First-principles data

When hexagonal FeGe [P6/mmm] is calculated with DFT (r2SCAN), the formation energy is 0.00 eV/atom. We ran r2SCAN+rVV10 on tetragonal IrSn$_3$S [P4/nmm] and found that its volume is 22.3 Å³/atom. When monoclinic PtGeBi [P2/m] is calculated with DFT (r2SCAN), the computed band gap is 0.00 eV. We ran DFT (r2SCAN) on the (010) surface of Pb16MgZn3Ti4Nb8O48 [Cm] and found that its surface energy is 0.97 J/m2. We ran DFT (r2SCAN) on Ni3Ge2 [R-3m] and found that its mean energy of a set of vacancies is 1.15 eV. When the tetragonal Ti$_5$N$_4$ (0 0 1) surface [I4/m] is calculated with DFT (r2SCAN), the surface energy is 1.57 J/m2. We ran an optimally tuned hybrid (PBE-based, with a spin-orbit correction) on monoclinic ordered CdSiAs$_{0.5}$P$_{1.5}$ [C2] and found that its computed excess of the least direct gap over the band gap, by the optimally tuned hybrid is 0.00 eV. We ran DFT (r2SCAN) on orthorhombic BaCaSn [Pnma] and found that its density is 4.30 g/cm³, its energy above competing phases is -58 meV/atom and its cohesive energy is 3.27 eV/atom. We ran B3LYP on tetragonal Ca$_3$ZnZr$_4$(AsO$_4$)$_8$ [I$\bar{4}$2m] and found that its magnetic moment is 0.00 μB/atom. We ran DFT (r2SCAN) on monoclinic Y$_5$Nb$_2$O$_{12}$ [C2/m] and found that its shear modulus is 73 GPa and its Young's modulus is 189 GPa. We ran DFT (r2SCAN) on the (010) surface of Pr2Mo3O12 [C2/c] and found that its adsorption energy of H on an anion is 0.29 eV. When tetragonal Li$_4$UO$_5$ [I4/m] is calculated with hybrid DFT (HSE06), the computed band gap is 4.04 eV. We ran hybrid DFT (HSE06) on monoclinic Ba$_2$Cu$_2$HfSe$_5$ [C2/m] and found that its magnetic moment is 0.00 μB/atom. When ZrVN [P4/nmm] is calculated with DFT (r2SCAN), the formation energy is -1.36 eV/atom. We ran DFT (r2SCAN) on rhombohedral Ti$_{35}$Al$_{14}$C$_{21}$P [R3] (no spin) and found that its formation energy is -0.83 eV/atom. When orthorhombic HfPt$_2$Ag [Pmmn] is calculated with DFT (r2SCAN), the bulk modulus is 198 GPa.